Calculated properties

Task: estimate the LDA result for Al4 Ru5 Ti1 in P4/mmm.
Answer: calculated bandgap energy 0.0 eV

Q: What does PET-OMat-S (machine-learned potential) give for Br2 Cl1 Cs1 Pb1 in Cmc2$_{1}$?
A: The formation energy is -1.5 eV atom⁻¹.

Task: estimate the rVV10 result for 1T-vanadium(IV) selenide (biaxial ε$_{∥}$ = +0.8%, (0001) plane) (remark: without LO-TO splitting).
Answer: highest phonon wavenumber at q = 0 (without LO–TO splitting) 300 cm^-1

Task: estimate the r2SCAN result for F1 H2 Na3 in I4/mmm.
Answer: direction-averaged optical dielectric constant 2.443, mean long-wavelength refractive index 1.563 and linear birefringence (e-ray index minus o-ray index) -0.026

Q: What does PET-OMAD-S (machine-learned potential) give for Cd1 Hf3 N4 in Pm$\bar{3}$m?
A: The bulk modulus K is 244 GPa.

Q: What does PET-OMat-S (machine-learned potential) give for V8NiPd2Pt in C2/m?
A: The S-wave velocity of the polycrystalline material is 2.614 km/s and the Debye characteristic temperature from elastic data is 366.7 K.

Q: What does HSE06 give for Au1 In1 Pd2 Sn1 in P3m1?
A: The electronic density of states near the Fermi level (within about 0.2 eV) is 0.321 states/eV per atom.

Task: estimate the HSE06+D3(BJ) result for Br1 I3 Mg1 Zn1 in P1.
Answer: formation energy -1.3 eV atom⁻¹

Task: estimate the LDA result for GeCd2Zn3O6 in R3.
Answer: cell volume per atom 13 Å³/atom

Q: What does r2SCAN give for O8 Sc1 V2 Y1 in I$\bar{4}$ (biaxial ε$_{∥}$ = -1.5%, (001) plane)?
A: The E$_{strain}$ is 5.030 meV per atom and the mean in-plane stress σ$_{∥}$ (positive = tensile) is -4.948 GPa.

Q: What does GW (G0W0@PBE) give for ordered HgAs$_{0.25}$P$_{1.75}$ in P1?
A: The calculated bandgap energy is 1.5 eV.

Task: estimate the rev-vdW-DF2 result for Mg2In2Se5 in P-3m1.
Answer: cell volume per atom 26 Å³/atom